DFT results

Compound, System, Functional, Remark, Result
(0001) surface of β-Si3N4 bearing 6.0 NH2 and 6.0 NH per square nanometer, "band of the rock of CH3 bonded to O (mixed with the bend of NH bonded to two Si; 7 modes per cell) at the reacting site after the step N-H* + Hf(OMe)4 → N-Hf(OMe)3* + MeOH, lateral cell size 1.5 nm²", r2SCAN+rVV10, not checked against measurements; the product may have lower forms, "infrared intensity I_⊥ (per cell, field perpendicular to the surface plane) 49 km/mol"
planar-constrained hexagonal h-Al0.83Sc0.17N with 16.7% of the cations replaced by Lu, "fully relaxed Al32Sc8Lu8N48 supercell, one special quasi-random structure", r2SCAN+rVV10, -, effective coordination number (ECN) of Al 4.4; mean Al bond length 1.976 Å; effective coordination number (ECN) of Lu 4.8; mean Lu bond length 2.184 Å; effective coordination number (ECN) of Sc 4.8; mean Sc bond length 2.111 Å